Simulation summary

According to HSE06 (partly with r2SCAN force constants) + T-matrix and Boltzmann transport, C on O's site in β-Ga2O3 (C2/m) (threefold (two tetrahedral Ga neighbors) O site, neutral, C relaxed off the site, 1e20 defects/cm³) (remark: the same calculation in r2SCAN missed its lab check) has a mean phonon-defect scattering rate from the mass change alone (1.5 THz) of 0.0011 ns⁻¹, a mean phonon-defect scattering rate from the mass change alone (2 THz) of 0.0041 ns⁻¹, a mean phonon-defect scattering rate from the mass change alone (3 THz) of 0.016 ns⁻¹, a mean phonon-defect scattering rate from the mass change alone (4 THz) of 0.060 ns⁻¹ and a mean phonon-defect scattering rate from the mass change alone (6 THz) of 0.91 ns⁻¹.
At the r2SCAN+rVV10 level, a Si atom (in C2H6ClSi; bonded to 2 C and Cl, and to O of the surface) of reacted SiMe2Cl2 (split into C2H6ClSi (on O) and Cl (with no bond to the surface)) on a-Al$_{2}$O$_{3}$ (7.2 OH/nm²) (surface concentration Γ = 0.90 nm⁻²) (remark: one small patch, and a learned potential made the glass; the surface is metastable, as it has a lower form; other products may be lower) shows a shortest bond length Si-C of 1.84 Å, a longest bond length Si-C of 1.85 Å, a bond length Si-Cl of 2.06 Å, a bond length Si-O (to the surface) of 1.70 Å and a height above the adsorbate-free surface's top heavy atom of 0.7 Å.
According to r2SCAN+rVV10, atomic H adsorbed on fluorinated monoclinic HfO2(-111), with 18.3 F per nm² (at an adsorbate coverage of 0.76 per square nanometre) (remark: the surface is metastable, as it has a lower form; a bond of the surface opens) has a net Bader charge on the adsorbate of 0.76 e, a vacuum level shift on adsorption of -0.21 eV and a magnitude of the adsorbate's Hirshfeld spin moment of 0.00 μB.
According to r2SCAN+rVV10, a surface Si atom (bonded to 3 Si, and to N of the adsorbate; 0.2 Å below the adsorbate-free surface's top heavy atom) beside the adsorbed product of the step SiMe3(NMe2) → SiMe3* + NMe2* on pristine p(2×2)-reconstructed Si(100) with buckled dimers (surface concentration Γ = 0.85 nm⁻²) (remark: the product may have lower forms) has a shortest bond length Si-Si of 2.36 Å, a longest bond length Si-Si of 2.44 Å and a bond length Si-N (to the adsorbate) of 1.73 Å.